Calculated properties

orthorhombic zirconium digermanide (Fddd, #70) by DFT (r2SCAN) => N(E) within ~0.4 eV of EF 0.331 states/eV per atom
cubic zinc carbide (Zn2C) (Fm-3m, #225) by DFT-PBEsol => longitudinal wave speed cL in a polycrystal 6.076 km s⁻¹, isotropic aggregate VS 3.438 km s⁻¹, θD from elastic constants 507.2 K
CsSbTe2 (R3m) by PET-OMat-S (machine-learned potential) => ΔHf -0.53 eV per atom
tetragonal NbMoWAl intermetallic (P4/mmm, #123), 2:2 superlattice by rev-vdW-DF2 => computed Eg 0.00 eV